Crystal	Space group	Theory	Result
Bi<sub>2</sub>CaO<sub>6</sub>Tc	P2<sub>1</sub>/c, monoclinic	r2SCAN meta-GGA	d<sub>NN</sub>(Tc–O) 2.03 Å; d<sub>NN</sub>(Bi–O) 2.18 Å; d<sub>NN</sub>(Ca–O) 2.33 Å
Ca<sub>2</sub>MoN<sub>4</sub>Zn	Pmn2<sub>1</sub>, orthorhombic	r2SCAN shifted to the HSE06 gap	refractive index at 589 nm for light polarized along a 2.63; n (E ∥ b, λ = 589 nm) 2.47; refractive index along the c axis at 589 nm 2.52
CeCoOs	Imma	r2SCAN meta-GGA	V/N 16.9 Å^3/atom
Bi<sub>2</sub>SbSe<sub>3</sub>	P-3m1, trigonal	r2SCAN+rVV10	ε<sub>1</sub> at 633 nm 25; ε<sub>2</sub> at 633 nm 13
Ca<sub>3</sub>In<sub>2</sub>N<sub>4</sub>	C2/c, monoclinic	r2SCAN meta-GGA	EFG tensor eigenvalue V<sub>zz</sub> for In 7.24 ×10²¹ V/m²; EFG asymmetry parameter η at the In site 0.47; magnitude of the In quadrupole coupling constant 135 MHz; frequency of the uppermost In NQR line 22.1 MHz
Cs<sub>2</sub>Te<sub>3</sub>Ti	Cmcm, orthorhombic	r2SCAN+rVV10	c-axis hole effective mass 0.17 m_e; effective mass of holes in the b direction 4.5 m_e; m<sub>h</sub>* along a 32 m_e
Cs2NiSF6	I4/mmm	r2SCAN+U	E(VB) − E(VB−1) in the spin channel of the valence-band maximum 0.00 eV
WPdPt6	P4/mmm	r2SCAN meta-GGA	W 5d projected DOS at the Fermi level (states/eV per W atom) 0.63; Pd 4d projected DOS at the Fermi level (states/eV per Pd atom) 0.71; Pt 5d projected DOS at the Fermi level (states/eV per Pt atom) 0.70
Y6AsTe5	C2/m	r2SCAN+rVV10	ρλ figure of merit along the worst transport axis 35.4 ×10⁻¹⁶ Ω m²
O<sub>2</sub>PdRa	Cmcm, orthorhombic	r2SCAN meta-GGA	energy above the convex hull 0.0 meV per atom; cohesion energy 4.53 eV atom⁻¹; density 8.11 g/cc; E<sub>form</sub> (SOC) -1.718 eV atom⁻¹
AgBiF<sub>6</sub>Zn	P-31c, trigonal	r2SCAN shifted to the HSE06 gap	optical absorption edge at 1 μm⁻¹ (direct transitions only) 5.03 eV; calculated blueshift of the absorption onset from the bandgap 0.44 eV; optical absorption edge at 10 μm⁻¹ (direct transitions only) 5.47 eV; direct-transition absorption coefficient α(589 nm) 0.00 per μm; η<sub>max</sub> of an ideal 0.5 μm thick solar cell (direct transitions only) 0.0 %
Ba<sub>3</sub>Ge<sub>2</sub>Sb<sub>2</sub>	Immm, orthorhombic	r2SCAN+rVV10	bare Drude plasma energy 2.72 eV; minimum unscreened plasma energy over polarizations 1.68 eV; position of the lowest plasmon resonance 10.32 eV; percentage of solar radiation absorbed by an opaque slab 59 %; T<sub>lum</sub> (film thickness 10 nm) 44 %; spectral width of the hyperbolic regime 0.12 eV
C<sub>4</sub>H<sub>10</sub>N<sub>8</sub>O<sub>8</sub>	P2<sub>1</sub>/c, monoclinic	r2SCAN+rVV10	m* of holes at 7° from the c-axis 2.9 m_e; hole mass 7° off the bc-plane normal 4.1 m_e; effective mass of holes in the b direction 8.2 m_e
Ba<sub>3</sub>Mg<sub>2</sub>P<sub>4</sub>	C2/m, monoclinic	r2SCAN+rVV10	DOS at the Fermi level 0.017 per eV per atom
Al<sub>2</sub>Ca<sub>2</sub>MnO<sub>13</sub>Si<sub>3</sub>	P2<sub>1</sub>/m, monoclinic	HSE06 hybrid DFT	calculated lowest direct bandgap 1.50 eV
BaLaPt<sub>2</sub>	P4/mmm, tetragonal	r2SCAN meta-GGA	volume-normalized absorption cross section of a small nanosphere in water (400–700 nm) 14 μm²/μm³; volume-normalized absorption cross section of a small nanosphere in water (700–1350 nm) 8.1 μm²/μm³
BaF<sub>6</sub>V<sub>2</sub>	P-31m, trigonal	HSE06 hybrid DFT	largest unsigned sphere-projected magnetic moment among vanadium sites 2.29 Bohr magnetons
Au<sub>3</sub>O<sub>12</sub>Sc<sub>4</sub>Sr	Im-3, cubic	r2SCAN meta-GGA	ε<sub>1</sub> at 633 nm 5.4; ε<sub>2</sub> at 633 nm 0.49
F<sub>5</sub>SbV	C2/c, monoclinic	r2SCAN+U	rigidity modulus 14.1 GPa; Young's modulus (Y) 37.8 GPa; Poisson ratio 0.34; density 4.17 g/cc; bulk modulus 32.9 GPa; universal anisotropy factor A<sub>U</sub> 17
AgCs<sub>2</sub>F<sub>7</sub>Mg<sub>2</sub>	I4/mmm, tetragonal	r2SCAN+SOC	SOC-corrected r2SCAN band gap 3.80 eV
MoNi<sub>2</sub>Pt<sub>5</sub>	Pbam, orthorhombic	r2SCAN meta-GGA	average QTAIM charge of Mo 1.21 e; average QTAIM charge of Ni 0.33 e; average QTAIM charge of Pt -0.37 e
FeRuSi<sub>2</sub>	P4/mmm, tetragonal	r2SCAN meta-GGA	V/N 11.4 Å^3/atom
Cr<sub>5</sub>Ti<sub>4</sub>V<sub>3</sub>	Amm2, orthorhombic	r2SCAN meta-GGA	calculated E<sub>gap</sub> 0.00 eV
Ba<sub>6</sub>I<sub>3</sub>Po<sub>2</sub>Sb	C2/m, monoclinic	r2SCAN+rVV10	DOS at the Fermi level 0.37 per eV per atom